rev-vdW-DF2 run on the reaction BHOC(CH3)(CHC(CH3)(O))* → acac* + BH* on Ru(10-11), acac: acetylacetonate (remark: a lower path, on which other bonds change too, may exist; the barrier may be too low, as DFT didn't follow the whole path) finished: transition-state B–O bond length for the bond being broken = 2.08 Å, magnitude of the TS imaginary frequency with the slab atoms held fixed = 132 cm^-1, net charge on the adsorbate at the saddle point (Bader partitioning) = -1.01 e, ZPE(TS) − ZPE(reactant state) = -0.05 eV
rev-vdW-DF2 run on surface reaction BOC(CH3)(CHC(CH3)(O))(ads) → acac(ads) + B(ads) on Mo(321), acac: acetylacetonate finished: transition-state B–O bond length for the bond being broken = 2.04 Å, magnitude of the TS imaginary frequency with the slab atoms held fixed = 203 cm^-1, net charge on the adsorbate at the saddle point (Bader partitioning) = -1.76 e, ZPE(TS) − ZPE(reactant state) = -0.04 eV
rev-vdW-DF2 run on surface reaction BOC(CH3)(CHC(CH3)(O))(ads) → acac(ads) + B(ads) on Cu(111), acac: acetylacetonate finished: transition-state B–O bond length for the bond being broken = 2.33 Å, magnitude of the TS imaginary frequency with the slab atoms held fixed = 98 cm^-1, net charge on the adsorbate at the saddle point (Bader partitioning) = -0.66 e, ZPE(TS) − ZPE(reactant state) = -0.04 eV
rev-vdW-DF2 run on the reaction BHOC(CF3)(CHC(CF3)(O))* → hfac* + BH* on Rh(211), hfac: hexafluoroacetylacetonate (remark: further bonds break past the saddle) finished: transition-state B–O bond length for the bond being broken = 2.14 Å, magnitude of the TS imaginary frequency with the slab atoms held fixed = 238 cm^-1, net charge on the adsorbate at the saddle point (Bader partitioning) = -0.83 e, ZPE(TS) − ZPE(reactant state) = -0.02 eV